| Crystal | System | Method | Remark | Result |
|---|---|---|---|---|
| H-transfer step from adsorbed CHNH to the Mo(110) surface, CHNH* → CNH* + H* | - | r2SCAN+rVV10//rev-vdW-DF2 | not checked against measurements | energy change of the surface reaction, each species adsorbed on its own -0.10 eV |
| H-transfer step from adsorbed CCHO to the Ru(10$\bar{1}$5) surface, CCHO* → CCO* + H* | - | RPBE//rev-vdW-DF2 | not checked against measurements | energy change of the surface reaction, each species adsorbed on its own 0.01 eV |
| methylated amorphous SiO$_{2}$ as a model for SiOCH, with 2.8 Si–CH$_{3}$ nm⁻² and 1.4 OH nm⁻² | reaction OH* + ethanedithiol → C2H5S2* + H2O (ethanedithiol = 1,2-ethanedithiol), 1.45 nm² of surface per supercell | ωB97M-V//r2SCAN+rVV10 | not checked against measurements; one patch of a glass that a learned potential made; the slab may have a lower form | reaction energy from the separated reactants to the adsorbed products -0.03 eV; reaction energy to the fully separated products, referenced to the separated reactants 0.22 eV; gaseous product desorption energy 0.25 eV |
| SiHOC(CF$_{3}$)(CHC(CF$_{3}$)(O))* → hfac* + SiH* on Rh(211) | hfac: hexafluoroacetylacetonate | rev-vdW-DF2 | not checked against measurements | energy change of the surface reaction, each species adsorbed on its own -0.48 eV |
| reaction Si(CH3)3(N(CH3)2)* → Si(CH3)2(N(CH3)2)* + CH3* on W(110) | - | rev-vdW-DF2 | not checked against measurements | energy change of the surface reaction, each species adsorbed on its own -1.56 eV |